Q: What does DFT (r2SCAN) give for the hafnium titanium carbide Hf5TiC5 (C2/m, No. 12)?
A: The bulk resistivity times mean free path along the axis where the product is largest is 27.7 ×10⁻¹⁶ Ω m².

Q: What does DFT (r2SCAN) give for the scandium palladium boride ScPdB4 (Pbam, No. 55)?
A: The bulk resistivity times mean free path along the axis where the product is largest is 33.9 ×10⁻¹⁶ Ω m².

Task: estimate the DFT (r2SCAN) result for Nb5MoRu2 (I4/mmm).
Answer: bulk resistivity times mean free path along the axis where the product is largest 11.6 ×10⁻¹⁶ Ω m²

Q: What does DFT (r2SCAN) give for the yttrium sulfide Y5S7 (C2/m, No. 12)?
A: The bulk resistivity times mean free path along the axis where the product is largest is 290 ×10⁻¹⁶ Ω m².

Task: estimate the DFT (r2SCAN) result for Co2Pd2Pt intermetallic (Immm, No. 71).
Answer: bulk resistivity times mean free path along the axis where the product is largest 12.2 ×10⁻¹⁶ Ω m² and current spin polarization 32 %

Q: What does DFT (r2SCAN) give for Sc5SiSe4 (I4/m, No. 87)?
A: The bulk resistivity times mean free path along the axis where the product is largest is 18.7 ×10⁻¹⁶ Ω m².

Task: estimate the DFT (r2SCAN) result for Sc4TaRh5 intermetallic (P4/mmm, No. 123).
Answer: bulk resistivity times mean free path along the axis where the product is largest 20.1 ×10⁻¹⁶ Ω m²

Q: What does DFT (r2SCAN) give for Mg4NiPd2 (R-3m)?
A: The bulk resistivity times mean free path along the axis where the product is largest is 12.4 ×10⁻¹⁶ Ω m².

Q: What does DFT (r2SCAN) give for ZrTi2Cu2Zn2 intermetallic (C2/m, No. 12)?
A: The bulk resistivity times mean free path along the axis where the product is largest is 25.5 ×10⁻¹⁶ Ω m².

Task: estimate the DFT (r2SCAN) result for SrPdBN (P4/nmm, No. 129).
Answer: bulk resistivity times mean free path along the axis where the product is largest 345 ×10⁻¹⁶ Ω m²

Task: estimate the DFT (r2SCAN) result for Ba2Pt5Ge4 (Cmce).
Answer: bulk resistivity times mean free path along the axis where the product is largest 39.3 ×10⁻¹⁶ Ω m²

Task: estimate the DFT (r2SCAN) result for Ca2Ni3AlP4 (P-4m2).
Answer: bulk resistivity times mean free path along the axis where the product is largest 50.4 ×10⁻¹⁶ Ω m²

Q: What does DFT (r2SCAN) give for Sr2MgSn2 intermetallic (C2/m, No. 12)?
A: The bulk resistivity times mean free path along the axis where the product is largest is 548 ×10⁻¹⁶ Ω m².

Q: What does DFT (r2SCAN) give for Sr2HfPt4Ga3 intermetallic (P-4m2, No. 115)?
A: The bulk resistivity times mean free path along the axis where the product is largest is 88.4 ×10⁻¹⁶ Ω m².

Task: estimate the DFT (r2SCAN) result for the calcium zirconium titanium arsenide Ca2ZrTiAs4 (P2/m, No. 10).
Answer: bulk resistivity times mean free path along the axis where the product is largest 69.4 ×10⁻¹⁶ Ω m²

Task: estimate the DFT (r2SCAN) result for Y2ScAu intermetallic (Imm2, No. 44).
Answer: bulk resistivity times mean free path along the axis where the product is largest 20.8 ×10⁻¹⁶ Ω m²

Q: What does DFT (r2SCAN) give for Ca2HfTaAs4 (P2/m)?
A: The bulk resistivity times mean free path along the axis where the product is largest is 50.9 ×10⁻¹⁶ Ω m².

Q: What does DFT (r2SCAN) give for Ba2MgAg3Zn4 intermetallic (P-4m2, No. 115)?
A: The bulk resistivity times mean free path along the axis where the product is largest is 27.2 ×10⁻¹⁶ Ω m².

Q: What does DFT (r2SCAN) give for the lanthanum nickel palladium silicide La2Ni4PdSi3 (P-4m2, No. 115)?
A: The bulk resistivity times mean free path along the axis where the product is largest is 38.3 ×10⁻¹⁶ Ω m².

Q: What does DFT (r2SCAN) give for MgPd3Sn3 (R-3)?
A: The bulk resistivity times mean free path along the axis where the product is largest is 21.9 ×10⁻¹⁶ Ω m².

Q: What does DFT (r2SCAN) give for the thallium copper telluride TlCu2Te2 (I4/mmm, No. 139)?
A: The bulk resistivity times mean free path along the axis where the product is largest is 97.4 ×10⁻¹⁶ Ω m².

Q: What does DFT (r2SCAN) give for TaMo3 (P4/nmm)?
A: The bulk resistivity times mean free path along the axis where the product is largest is 11.9 ×10⁻¹⁶ Ω m².

Task: estimate the DFT (r2SCAN) result for Mg14CoNi (Amm2).
Answer: bulk resistivity times mean free path along the axis where the product is largest 17.7 ×10⁻¹⁶ Ω m² and current spin polarization 30 %

Task: estimate the DFT (r2SCAN) result for SrY5Zn6 intermetallic (Cmmm, No. 65).
Answer: bulk resistivity times mean free path along the axis where the product is largest 22.4 ×10⁻¹⁶ Ω m²